CuPd(110) on HfO₂(1̄11) (baddeleyite structure) / r2SCAN+rVV10 with HSE06 band edges / n-type barrier height: 2.30 eV
NiSi₂(111)/BaAgSb(0001) interface / r2SCAN+rVV10 with HSE06 band edges (remark: this method failed a lab check: a barrier's change between two metals on one substrate) / n-type barrier height: 0.83 eV / p-type barrier height: -0.48 eV
YSn₃ deposited on GaN(0001̄) / r2SCAN with HSE06 band edges (remark: this method failed its lab check) / n-type barrier height: -0.02 eV / p-type barrier height: 3.18 eV
ScNi₂Ga deposited on Ga₂AsP(001) / r2SCAN with HSE06 band edges (remark: this method failed its lab check) / n-type barrier height: 0.62 eV / p-type barrier height: 1.19 eV
FeNi₃(110)/ScPtSb(110) interface / r2SCAN+rVV10 with HSE06 band edges (remark: this method failed a lab check: a barrier's change between two metals on one substrate) / n-type barrier height: 0.79 eV / p-type barrier height: -0.02 eV
Ti₅Si₄(001)/ThOTe(001) interface / r2SCAN+rVV10 with HSE06 band edges (remark: this method failed a lab check: a barrier's change between two metals on one substrate) / n-type barrier height: -0.24 eV / p-type barrier height: 0.78 eV
Sr(001) on La₂SiO₅(1̄01) (X1 oxyorthosilicate type) / r2SCAN+rVV10 with HSE06 band edges / n-type barrier height: 1.35 eV
BeCu deposited on α-Ga₂O₃(0001) / r2SCAN with HSE06 band edges (remark: this method failed its lab check) / n-type barrier height: -0.08 eV / p-type barrier height: 4.71 eV
ZrTe₂(0001)/Ag₂BaGeS₄(100) interface / r2SCAN+rVV10 with HSE06 band edges (remark: this method failed a lab check: a barrier's change between two metals on one substrate) / n-type barrier height: 1.21 eV / p-type barrier height: 0.42 eV
Fe₄N(100)/LaCuOS(001) interface / r2SCAN+rVV10 with HSE06 band edges (remark: this method failed a lab check: a barrier's change between two metals on one substrate) / n-type barrier height: 0.72 eV / p-type barrier height: 2.14 eV
Sn deposited on 4H-SiC(0001̄) / r2SCAN with HSE06 band edges (remark: this method failed its lab check) / n-type barrier height: 2.43 eV / p-type barrier height: 0.70 eV
Ag(111) on Hf-ended SrHfO3(010) (orthorhombic perovskite structure) / r2SCAN+rVV10 with HSE06 band edges / n-type barrier height: 2.58 eV
ZrRh3 on GaAs(001) / r2SCAN with HSE06 band edges (remark: this method failed its lab check) / n-type barrier height: 0.58 eV / p-type barrier height: 0.65 eV
TaSe₂/monolayer SnS₂ contact / r2SCAN+rVV10 with HSE06 band edges (remark: this method failed a lab check: a barrier's change between two contacts, against spectra) / n-type barrier height: 0.621 eV / p-type barrier height: 1.842 eV
Zn-for-Ga substitution at the Pd/GaN interface, Pd(001) on GaN(0001), 1.42×10¹⁴ cm⁻² / r2SCAN meta-GGA (remark: the cell has a built-in field; a lone dopant may differ; an idealized interface; this method failed its lab check on Si and Ge) / n-type Schottky barrier height: 1.43 eV / ΦBp: 0.92 eV
TaRu deposited on InGaAs₂(001) / r2SCAN with HSE06 band edges (remark: this method failed its lab check) / n-type barrier height: -0.02 eV / p-type barrier height: 0.54 eV
Sc on 4H-SiC(0001) / r2SCAN with HSE06 band edges (remark: this method failed its lab check) / n-type barrier height: 1.84 eV / p-type barrier height: 1.30 eV
Ti3Au on 3C-SiC(001) / r2SCAN with HSE06 band edges (remark: this method failed its lab check) / n-type barrier height: 0.49 eV / p-type barrier height: 1.73 eV
NbS₂/monolayer MoSSe (S side down) contact / r2SCAN+rVV10 with HSE06 band edges (remark: this method failed a lab check: a barrier's change between two contacts, against spectra) / n-type barrier height: 1.507 eV / p-type barrier height: 0.44 eV
TaC(100)/AlAs(110) interface / r2SCAN+rVV10 with HSE06 band edges (remark: this method failed a lab check: a barrier's change between two metals on one substrate) / n-type barrier height: 1.05 eV / p-type barrier height: 0.93 eV
Pd₂Ge(101̄0)/CuAlS₂(101) interface / r2SCAN+rVV10 with HSE06 band edges (remark: this method failed a lab check: a barrier's change between two metals on one substrate) / n-type barrier height: 1.93 eV / p-type barrier height: 1.21 eV
CrB2 on AlN(000-1) / r2SCAN with HSE06 band edges (remark: this method failed its lab check) / n-type barrier height: 2.66 eV / p-type barrier height: 2.95 eV
TaSi₂(0001)/MoSe₂(0001) interface / r2SCAN+rVV10 with HSE06 band edges (remark: this method failed a lab check: a barrier's change between two metals on one substrate) / n-type barrier height: 0.50 eV / p-type barrier height: 0.90 eV
PdSn on 3C-SiC(110) / r2SCAN with HSE06 band edges (remark: this method failed its lab check) / n-type barrier height: 0.51 eV / p-type barrier height: 1.71 eV
4H-SiC–amorphous Ga₀.₉Sr₀.₁O₁.₄₅ interface / r2SCAN with hybrid band edges (remark: a learned potential made the glass; this method failed a lab check: barrier for electrons) / conduction band offset (CBO, barrier for electrons): -0.902 eV
HfTe₃(001)/NaErS₂(101̄4) interface / r2SCAN+rVV10 with HSE06 band edges (remark: this method failed a lab check: a barrier's change between two metals on one substrate; 4f levels left out) / n-type barrier height: 2.53 eV / p-type barrier height: 0.61 eV
Ca₅Si₃ deposited on Si(111) / r2SCAN with HSE06 band edges (remark: this method failed its lab check) / n-type barrier height: 0.64 eV / p-type barrier height: 0.48 eV
MgB₂(101̄0)/LiC(101) interface / r2SCAN+rVV10 with HSE06 band edges (remark: this method failed a lab check: a barrier's change between two metals on one substrate) / n-type barrier height: 0.64 eV / p-type barrier height: 4.00 eV
Cmcm BaPd(010) on F-43m InSb(110) / r2SCAN+rVV10 with HSE06 band edges (remark: this method failed a lab check: a barrier's change between two metals on one substrate) / n-type barrier height: -0.24 eV / p-type barrier height: 0.33 eV
TaO₂(100)/IrF₃(0001) interface / r2SCAN+rVV10 with HSE06 band edges (remark: this method failed a lab check: a barrier's change between two metals on one substrate) / n-type barrier height: 1.63 eV / p-type barrier height: 1.60 eV
Mn₂Au(001)/BaMg₂As₂(0001) interface / r2SCAN+rVV10 with HSE06 band edges (remark: this method failed a lab check: a barrier's change between two metals on one substrate) / n-type barrier height: 0.46 eV / p-type barrier height: 1.12 eV
ScPt deposited on 3C-SiC(110) / r2SCAN with HSE06 band edges (remark: this method failed its lab check) / n-type barrier height: 0.97 eV / p-type barrier height: 1.25 eV